First-principles data

When HfTi3Mn4 in P4/mmm is calculated with r2SCAN with spin–orbit coupling, the magnetic anisotropy constant is 4.34 MJ/m³, the magnetic anisotropy energy is 0.84 meV per magnetic atom, the magnetic anisotropy field is 18 T, the magnetic hardness parameter is 3.89, the bound on the energy product is 72 kJ/m³ and the spin magnetisation is 0.60 T.
We ran DFT-r2SCAN on orthorhombic La3OsO7 in Cmcm and found that its electron mass (along c) is 0.53 m_e, its electron mass (along a) is 4.3 m_e and its electron mass (along b) is 7.3 m_e.
We ran DFT-r2SCAN on rhombohedral Er3Pt4 in R-3 and found that its states at the Fermi level is 0.33 per eV per atom.
When Cs2CuU3O12 in R-3m is calculated with DFT-r2SCAN, the sizes of spin moments (with spin-orbit coupling, Cu) is 0.92 μB and the net spin moment (with spin-orbit coupling) is 1.82 μB per formula unit.
When triclinic SrCo2SbF8 in P-1 is calculated with r2SCAN+U, the states at the Fermi level is 0.55 per eV per atom.
When tetragonal SrRh2P4 in I4/mmm is calculated with DFT-r2SCAN, the field gradient Vzz (Sr) is -3.91 ×10²¹ V/m², the field gradient's asymmetry (Sr) is 0.00, the quadrupole coupling size (Sr) is 28.8 MHz, the highest NQR line (Sr) is 4.80 MHz, the field gradient Vzz (Rh) is 1.43 ×10²¹ V/m² and the field gradient's asymmetry (Rh) is 0.00.
When C18H18O2S2 in P21/c is calculated with r2SCAN with spin–orbit coupling, the valence spin splitting is 0.00 meV, the valence spin splitting coefficient α is 0.00 eV Å, the conduction spin splitting is 0.00 meV and the conduction spin splitting coefficient α is 0.00 eV Å.
When chernovite-(Y) (yttrium arsenate) is calculated with DFT-r2SCAN, the hole mass (in the ab plane) is 2.6 m_e and the hole mass (along c) is 6.5 m_e.
When hexagonal TbGa3 in P6_3/mmc is calculated with DFT-r2SCAN, the colour CIELAB (L*) is 85, the colour CIELAB (a*) is -1, the colour CIELAB (b*) is 0.00 and the colour CIELAB (C*) is 1.
We ran DFT-r2SCAN on tetragonal Ce2SbON in I-4m2 and found that its shear modulus is 36.9 GPa, its Young's modulus is 96.2 GPa, its Poisson ratio is 0.30, its density is 7.14 g/cm³, its hydrostatic bulk modulus is 79.4 GPa and its universal anisotropy index is 1.6.
When monoclinic C7H17Br2MnNO4 in P2_1 is calculated with r2SCAN+rVV10, the electron density of states mass is 12 m_e, the effective density of conduction states at 300 K is 9.8e+20 per cm³, the distance to the next conduction band of its spin is 0.06 eV, the hole density of states mass is 20 m_e, the effective density of valence states at 300 K is 2.2e+21 per cm³ and the distance to the next valence band of its spin is 0.09 eV.
We ran DFT-r2SCAN on tetragonal Ni4Pt5Zn in P4/mmm and found that its resistivity times mean free path along worst axis is 14.4 ×10⁻¹⁶ Ω m² and its spin polarisation of current is 44 %.
We ran DFT-r2SCAN on trigonal Zr4Sn2CN in P-3m1 and found that its unscreened plasma energy of free electrons is 4.89 eV, its least unscreened plasma energy over polarisations is 2.89 eV, its lowest plasmon is 16.10 eV, its sunlight absorbed by an opaque piece is 43 %, its daylight through a 10 nm film is 25 % and its width of hyperbolic range is 0.00 eV.
We ran r2SCAN+rVV10 on Rb3PmEr2S6 in C2/m and found that its electron effective mass is 0.54 electron masses.
When La3RuC3 in Cmcm is calculated with DFT-r2SCAN, the states at the Fermi level is 0.55 per eV per atom.
When hexagonal Mg2Fe3Ge in P6_3/mmc is calculated with DFT-r2SCAN, the permittivity at 633 nm (ε1) is 4.3 and the permittivity at 633 nm (ε2) is 26.
We ran DFT-r2SCAN on rhombohedral Al3C in R-3m and found that its states at the Fermi level is 0.25 per eV per atom.
When trigonal K3CaNp2O9 in P-3m1 is calculated with DFT-r2SCAN, the states at Fermi level with spin-orbit coupling is 0.74 per eV per atom.
When orthorhombic Li2CuNbS4 in Pmn2_1 is calculated with DFT-r2SCAN, the formation energy is -1.1 eV per atom.
We ran DFT-r2SCAN on monoclinic yttrium oxyfluoride in P2_1/c and found that its hole mass (along b) is 1.1 m_e and its hole mass (along c) is 1.7 m_e.
We ran DFT-r2SCAN on Sr2PtIn in Amm2 and found that its reflectance (450 nm) is 43 %, its reflectance (550 nm) is 45 %, its reflectance (633 nm) is 48 % and its reflectance (650 nm) is 50 %.
When monoclinic BaCuIrO6 in C2 is calculated with DFT-r2SCAN, the elastic constant (C46) is -9.0 GPa.
When orthorhombic UIrGe2 in Immm is calculated with DFT-r2SCAN, the states at the Fermi level per eV per atom of its element (U 6d) is 0.33, the states at the Fermi level per eV per atom of its element (U 5f) is 1.30, the states at the Fermi level per eV per atom of its element (Ir 5d) is 0.32, the states at the Fermi level per eV per atom of its element (Ge 4s) is 0.020 and the states at the Fermi level per eV per atom of its element (Ge 4p) is 0.17.
When orthorhombic MoNiAs in Pnma is calculated with DFT-r2SCAN, the electrons per atom (filled shells, As 4p) is 3.6 and the band centre from the Fermi level (filled shells, As 4p) is -5.70 eV.